Computed values

wurtzite Al0.67Sc0.33N with Mg on 4.17% of the cation sites and Ti on 4.17% of the cation sites, stress-free, one quasi-random Al28Sc16Ti2Mg2N48 cell / r2SCAN+rVV10 / longitudinal sound speed along c at open circuit 8.53 km/s
wurtzite ZnO with Ca on 8.33% of the cation sites, (0001) film at +3% biaxial strain, one quasi-random Zn44Ca4O48 cell / r2SCAN+rVV10 (remark: not checked against measurements) / longitudinal sound speed along c at open circuit 5.81 km/s
wurtzite AlN with Be on 25% of the cation sites and Ge on 25% of the cation sites, stress-free, one quasi-random Al24Be12Ge12N48 cell / LDA / longitudinal sound speed along c at open circuit 10.00 km/s
wurtzite AlN with Gd on 16.7% of the cation sites, (0001) film at +3% biaxial strain, one quasi-random Al40Gd8N48 cell / LDA (remark: not checked against measurements) / longitudinal sound speed along c at open circuit 8.03 km/s